compound, space group, theory, shortest distance from I to its first shell of neighbours [Å], longest distance from I to its first shell of neighbours [Å]
monoclinic scandium oxyiodide, "C2/m, #12", HSE06+D3, 2.889, 4.391
C8H8I4, P21/c, r2SCAN+D3(BJ), 2.106, 2.114